DFT results

Er1 F1 S1 in P4/nmm by DFT (PBE) (remark: 4f moments left out) => net magnetization 0.00 Bohr magnetons per atom
Ag2 S4 Si1 Tl2 in Fddd by r2SCAN+rVV10 => heat of formation -0.51 eV per atom